r2SCAN-D4//ωB97X-D3(BJ) predicts that the removal of one bromine atom from an isolated InBrI molecule to leave InI (remark: not checked against measurements) has a BDE at 0 K of 1.76 eV.

HSE06 (partly with r2SCAN force constants) + T-matrix and Boltzmann transport predicts that interstitial Fe in C [Fd-3m] (neutral, 2 unpaired electrons, 1e20 defects/cm³) (remark: the same calculation in r2SCAN missed its lab check; leaves out scattering by the defect's spin or reorientation; from a small supercell, whose images affect the defect strongly) has a phonon thermal conductivity at 300 K with mean free paths limited to 20 nm by boundary scattering of 55.3 W m⁻¹ K⁻¹, a phonon thermal conductivity at 300 K with mean free paths limited to 100 nm by boundary scattering of 121 W m⁻¹ K⁻¹ and a phonon thermal conductivity at 300 K with mean free paths limited to 1000 nm by boundary scattering of 190 W m⁻¹ K⁻¹.

LAK on r2SCAN geometries predicts that an O atom (bonded to 1 In and 2 Ga; 3.16 Å from the defect) at an O vacancy (charge 0; the missing O was bonded to 2 In and 2 Ga; nearest metals In at 2.0 Å, In at 2.0 Å, Ga at 2.1 Å, Ga at 2.5 Å and Ga at 3.1 Å) in a-InGaO (In:Ga = 1:5) (remark: such values missed their lab check; a learned potential made the glass) has a ¹⁷O QCC (C_Q) of 5.46 MHz.

ωB97M-V/SMD//B3LYP-D4 predicts that the intermediate formed during Cl⁻-induced Zr–O scission of the ZrO2 model cluster Zr(OH)3-OZr(OH)3 in water (3 further explicit waters, etchant at 1 mol/L, a path on which the metal first binds the new group; at this point: with the bond whole and a new group other than water on the metal) has a Zr(central)–O(leaving) Wiberg index of 0.41, a charge of the central Zr in Knizia's intrinsic atomic orbital scheme of 1.63 e, a partial charge on the leaving oxygen from intrinsic atomic orbital analysis of -0.84 e and a Wiberg bond order (WBO) of the new zirconium–chlorine bond of 0.51.

harmonic transition-state theory on optB88-vdW//rev-vdW-DF2 predicts that the reaction Ti(NH3)Cl4* → Ti(NH3)Cl3* + Cl* on N/Ti-terminated TiN(100) (remark: the same calculation in rev-vdW-DF2 missed its lab check on barriers; a lower minimum than the products' lies just after the saddle) has a log10(k_rev/s⁻¹) at 300 °C, per site at unit coverages of 10.3.

DFT (r2SCAN) predicts that O-site-doped ZnO (P63mc, [Br]/([Br]+[O]) = 2.78%, N_Br = 1.2×10²¹ cm⁻³) (periodic neutral impurities, r2SCAN lattice of the undoped host, spin-orbit coupling neglected) (remark: the same calculation in HSE06 missed its lab check) has an optical effective mass along the c axis (undoped host, rigid bands, same electron concentration) of 0.457 m₀ and a Drude effective mass transverse to the c axis of the dopant-free host with the same number of electrons in rigid bands of 0.477 m₀.

DFT (PBEsol) gives Ga at a substitutional site in face-centered cubic Au (remark: this method missed its lab check) a relaxation volume ΔV_rel of -1.0 Å3, a formation energy sensitivity to equibiaxial tensile strain in the (111) plane, ∂E_form/∂ε of 7 meV/% and a slope of defect formation energy vs. axial tensile strain, uniaxial stress in the [100] direction of 1 meV/%.

RPBE on rescaled r2SCAN geometries predicts that an additional C atom in a-WSi2 (ensemble average over cells, no zero-point contribution) (remark: not checked against measurements; a cell of the glass isn't fully settled; a learned potential made the glass) has a solution energy at the most stable site (per atom, from diamond) of 0.34 eV.

HSE06+rVV10 on r2SCAN+rVV10 geometries predicts that one Cs atom on free-standing monolayer 1H-WS2 with one W vacancy (remark: not checked against measurements) has a barrier to cross the sheet from its landing position of 5.57 eV.

transition-state theory on r2SCAN+rVV10 predicts that tricarbonyl(trimethylenemethane)ruthenium adsorbed on a full inhibitor layer of (dimethylamino)trimethylsilane (bound by SiMe3(NMe2) + H* → SiC3H9* + C2H7N; 2.0 per nm²) on β-Si3N4(0001) with 6.0 OH/nm² and 6.0 NH/nm² (in-plane cell area 1.50 nm², pressure of the gas 10 Pa) (remark: not checked against measurements; the slab has a lower form; with estimated vibrations) has a base-10 logarithm of the equilibrium fractional coverage of the intact adsorbate at 250 °C, without reactions of -10.2.

a collision-limit estimate on ωB97M-V//PBE0-D3(BJ) predicts that the gas-phase reaction Cr(CO)5(PMe3) → Cr(CO)4(PMe3) + CO (remark: not checked against measurements) has a log10(k∞,max/s⁻¹) at 200 °C of -0.6, a log10(k∞,max/s⁻¹) at 300 °C of 2.6 and a log10(k∞,max/s⁻¹) at 400 °C of 4.9.

ωB97X-D3(BJ) predicts that the reaction of RuCl4 with SiH4 to form Ru(SiH3)Cl3 and HCl in the gas phase (remark: a species has a lower, rearranged form) has a Ru-Si distance (new bond, first product) of 2.36 Å, a Ru–Si Mayer bond order in the first product (new bond) of 0.94 and a Ru Hirshfeld charge (first product) of 0.43 e.

harmonic transition-state theory on rev-vdW-DF2 predicts that AlFI3(ads) → AlI3(ads) + F(ads) on Al-terminated Al3Ti(110) (remark: this method missed its lab check on barriers; the path may rise further; only an estimate, as no saddle converged; further bonds break past the saddle) has a log10(k_f/s⁻¹) at 200 °C of 3.7, a log10(k_f/s⁻¹) at 300 °C of 5.3, a log10(k_f/s⁻¹) at 400 °C of 6.4 and a log10(k_rev/s⁻¹) at 300 °C, per site at unit coverages of 0.5.

RPBE + transition-state theory with r2SCAN vibrations predicts that the Si-site vacancy at the Ru/Si-terminated surface of the CsCl-type RuSi(211) slab (ideal bulk-truncated surface) (remark: the same calculation in r2SCAN missed its lab check on pure metals' adatoms; this ideal face wouldn't be stable in equilibrium) has a base-10 logarithm of the defect diffusion coefficient (cm²/s) across [01-1] at 300 °C of -19.3, a log10 of the surface mass-transport diffusivity δD (cm³/s) at 100 °C across [01-1], stoichiometric crystal of -61.2, a log10 of the surface mass-transport diffusivity δD (cm³/s) at 300 °C across [01-1], stoichiometric crystal of -43.1 and a log10 of the surface mass-transport diffusivity δD (cm³/s) at 400 °C across [01-1], stoichiometric crystal of -38.1.

r2SCAN ΔSCF predicts that the Si vacancy next to a F substitutional on C in 4H-SiC (4H polytype, charge -1, on the Si site with 4 C at 1.88 to 1.89 Å and the C site with 4 Si at 1.88 to 1.90 Å, atom: F with 3 Si at 1.91 to 2.36 Å, part of the defect) (remark: such values missed their lab check, which had only other elements) has an initial-state contribution to the F 1s core-level shift relative to substitutional F on the C site in charge state +1 of -0.12 eV.

harmonic transition-state theory on rev-vdW-DF2 gives the reaction Al(C2H5)(hfac)* → Al(C2H5)* + hfac* on Al-terminated θ-CuAl2(001) (hfac: hexafluoroacetylacetonate) (remark: this method missed its lab check on barriers; no saddle was found on the path) a log10(k_f/s⁻¹) at 200 °C of 1.0, a log10(k_f/s⁻¹) at 300 °C of 3.3 and a log10(k_f/s⁻¹) at 400 °C of 5.0.

HSE06-D3(BJ)//r2SCAN+rVV10 predicts that the reaction H2(g) + Cl* → H* + HCl(g) (exchange with a surface group; the two bonds swap partners) at a surface Si atom on Cl-terminated Si0.75Ge0.25(001)-(2×1), pseudomorphically strained to Si (−1.0%) (A = 2.36 nm² per surface cell) (remark: not checked against measurements; one random arrangement of the alloy) has a binding energy before reaction (negative if bound) of -0.05 eV, a net reaction energy including product desorption, from separated reactants to separated products of 0.74 eV, an E(adsorbed products) − E(separated reactants), before desorption of 0.53 eV and a desorption energy E_des (gaseous product) of 0.21 eV.

LAK + Boltzmann transport with a constant mean free path gives Ni13Lu4C4 [Cmmm] (r2SCAN-relaxed structure, c < a < b) (remark: not checked against measurements) a transverse ordinary magnetoresistance Δρ/ρ_0 (three-axis mean, B × mean free path = 100 T·nm) of 3.9 %, a transverse ordinary magnetoresistance Δρ/ρ_0 (three-axis mean, B × mean free path = 1000 T·nm) of 65 %, a three-axis-averaged longitudinal orbital magnetoresistance at Bλ = 100 T·nm of 1.4 % and a three-axis-averaged longitudinal orbital magnetoresistance at Bλ = 1000 T·nm of 21 %.

detailed balance with unit sticking on r2SCAN+rVV10//rev-vdW-DF2 gives HBr* on Si-terminated TiSi(210) (cell axes b < c < a) (remark: the same calculation in rev-vdW-DF2 missed its lab check on binding energies) a log10(k_des/s⁻¹) at 200 °C of 9.2, a log10(k_des/s⁻¹) at 300 °C of 10.1 and a log10(k_des/s⁻¹) at 400 °C of 10.7.

optB88-vdW//rev-vdW-DF2 gives the iridium (211) surface with adsorbed SiH (in-plane cell area 1.09 nm²) an adlayer formation energy per adsorbate at 0.9/nm², with gaseous SiH4 and H2 as reference states of -2.65 eV, an adlayer formation energy per adsorbate at 3.7/nm², with gaseous SiH4 and H2 as reference states of -2.46 eV, an adlayer formation energy per adsorbate at 5.5/nm², with gaseous SiH4 and H2 as reference states of -2.23 eV, an adlayer formation energy per adsorbate at 7.3/nm², with gaseous SiH4 and H2 as reference states of -2.06 eV, an adlayer formation energy per adsorbate at 9.1/nm², with gaseous SiH4 and H2 as reference states of -1.89 eV and an adlayer formation energy per adsorbate at 11.0/nm², with gaseous SiH4 and H2 as reference states of -1.70 eV.

DD-RSH-CAM gives a Zn interstitial in wurtzite CdS [P63mc] (remark: a further charge may be stable; a lower state may be missing; this method missed its lab check) a q_max (stable charge states) of 2 e and a lowest stable charge state of 0.00 e.

DFT (r2SCAN) predicts that a Zn atom (bonded to 4 O at 1.90 to 2.31 Å) in amorphous In-Ga-Zn oxide (In:Ga:Zn = 1:3:2) (defect-free, quenched sample 3) (remark: such values missed their lab check; a learned potential made the glass) has a nuclear quadrupole coupling constant C_Q of ⁶⁷Zn of 49.3 MHz and a η_Q of 0.46.

transition-state theory on optB88-vdW//r2SCAN+rVV10 predicts that the reaction [C5H13O2Si]* + Mo(CO)6 → [C5H13O2Si]Mo(CO)5* + CO at a full inhibitor layer of trimethoxy(propyl)silane (bound by Si(nPr)(OMe)3 → SiC5H13O2* + CH2O* + ½ H2; 2.0 per nm²) on clean (110) surface of molybdenum (in-plane cell area 1.54 nm², pressure of the gas 10 Pa) (remark: not checked against measurements; from a constrained structure, not a true saddle; the top may be a constrained point on the way into the layer; with estimated vibrations) has a k_B T² d ln k/dT for the reaction from the adsorbed state at 250 °C of 0.94 eV, a common logarithm of the forward reaction rate coefficient (per second, from the adsorbed state) at 250 °C of 1.8, a log10 of the rate constant of the reverse reaction in s⁻¹ at 250 °C of 0.6 and a lg of the reactive collision probability at the surface at 250 °C of -9.5.

B3LYP-D4/C-PCM predicts that the wet-etch step in which HF2⁻(aq) breaks the Si-Si bond of Si(GeH3)(SiH3)(OH)-SiH3 (cluster model of SiGe) (3 additional explicit H₂O, etchant at 1 mol L⁻¹, associative reaction path) (remark: this method missed its lab check; rough, as its top isn't a saddle) has a rise in G at 25 °C evaluated between the same two points as the ωB97M-V barrier of 95.3 kJ mol⁻¹.